Calculated properties

Calculations on the gas-phase ion-pair formation e⁻ + SbEt3 → SbEt2⁻ + C2H5⁺ + e⁻ with r2SCAN-D4//ωB97X-D3(BJ) (remark: not checked against measurements) yield a 0 K thermochemical threshold energy of 9.49 eV.
Calculations on dissociative electron capture by gaseous TaF(NH2) to form the TaF⁻ anion and neutral NH2 with PBE0-D3(BJ)//ωB97X-D3(BJ) (remark: not checked against measurements; a ground state's spin is unsure) yield a 0 K thermochemical threshold energy of 3.85 eV.
With B2GP-PLYP-D3(BJ)//ωB97X-D3(BJ), we obtain for the gas-phase dissociative electron attachment e⁻ + SiMe3(CH2tBu) → SiMe3 + CH2tBu⁻ (remark: not checked against measurements) a 0 K thermochemical threshold energy of 3.66 eV.
With B2GP-PLYP-D3(BJ)//ωB97X-D3(BJ), we obtain for dissociative electron capture by gaseous Ti(SiH3)4 to form the Ti(SiH3)3⁻ anion and neutral SiH3 (remark: not checked against measurements) a 0 K thermochemical threshold energy of -0.58 eV.
Calculations on the polar dissociation of an isolated Ir(SiH3)(CO)2 molecule to Ir(SiH3)(CO)⁻ and CO⁺ by electron impact with r2SCAN-D4//ωB97X-D3(BJ) (remark: not checked against measurements; includes a large, rough spin-orbit shift) yield a 0 K thermochemical threshold energy of 14.11 eV.
With CCSD(T)//ωB97X-D3(BJ), we obtain for the process RuHCl3(g) + e⁻ → RuHCl2(g) + Cl⁺(g) + 2e⁻ (remark: not checked against measurements; some of this molecule's thresholds have a large triples correction; a ground state's spin is unsure) a 0 K thermochemical threshold energy of 15.33 eV.
With CCSD(T)//ωB97X-D3(BJ), we obtain for the gas-phase dissociative electron attachment e⁻ + GeH2I → GeHI⁻ + H (remark: not checked against measurements) a 0 K thermochemical threshold energy of 0.40 eV.
Calculations on the process BHI(g) + e⁻ → BI(g) + H⁺(g) + 2e⁻ with ωB97M-V//ωB97X-D3(BJ) (remark: not checked against measurements) yield a 0 K thermochemical threshold energy of 16.30 eV.